Within PBEsol, AuCu2Bi3 (P-3m1) is found to have a lattice parameter a of 4.434 Å and a c lattice constant of 15.64 Å.

A neutral vacancy (V_Se) in selenium (Se) (P3121, trigonal) (27-atom cell) was studied in PBEsol, where its calculated energy gap between occupied and unoccupied states equals 0.000 eV.

ZnMgSSe (P3m1, trigonal) was studied in PET-OMAD-S (machine-learned potential), where its C44 equals 17.21 GPa.

The (10-10) surface of Hf2TiC3 (P-3m1) (5.5 Å film) was studied in PET-OMAD-S (machine-learned potential), where its surface energy γ equals 3.75 J m-2.

Within PBEsol, Fe replacing Zn (Fe_Zn) in Zn4SeS3 (P-43m, cubic) (1 in 16) is found to have a calculated max. energy gap near E_F of 0.689 eV and a calculated energy gap between occupied and unoccupied states of 0.000 eV.

A (11-20) slab of AuYGe (P63mc, hexagonal) (6.7 Å film) was studied in PBE, where its density of states within about 0.2 eV of the Fermi energy equals 0.623 states/eV per atom.

Within PBEsol, GaIn4As4Sb (R3m, rhombohedral) is found to have a ΔH_f of -0.18 eV per atom.

A slab cut parallel to the (100) plane of Cu4Co (about 7 Å thick ({211} on the underlying cubic axes), with Ru for the outermost Cu) was studied in PBEsol, where its workfunction equals 4.96 eV.